Calculated properties

ZrO₂ with an amorphous structure, reaction Zr-O + H2 → Zr-H + H-O of one molecule with one Zr-O bond, at one 2.13 Å bond picked as typical, with the attacked Zr bonded to 6 O, and the leaving O to 3 Zr at angles of 110° and 143° to the bond, in the product by r²SCAN+rVV10 (remark: a learned potential made the glass; other bonds change too; the attacked bond doesn't fully break) -> distance of the departing oxygen atom from the attacked zirconium atom 2.30 Å, Zr–H distance (attacked atom to the molecule's attacking atom) 1.89 Å, distance between the molecule's attacking and transferred hydrogen atoms 2.74 Å, internuclear distance r from the migrating H to the leaving-group O 0.98 Å
ZrSiO₄ with an amorphous structure, reaction Zr-O + H2O → Zr-OH + H-O of one molecule with one Zr-O bond, at one 2.12 Å bond picked as typical, with the attacked Zr bonded to 7 O, and the leaving O to 3 Zr at angles of 109° and 132° to the bond, at the transition state by r²SCAN+rVV10 (remark: a learned potential made the glass; other bonds change too; the attacked bond doesn't fully break) -> distance of the departing oxygen atom from the attacked zirconium atom 2.24 Å, separation between the Zr under attack and the incoming molecule's O 2.20 Å, distance between the O of the molecule and the transferred H 1.71 Å, internuclear distance r from the migrating H to the leaving-group O 0.99 Å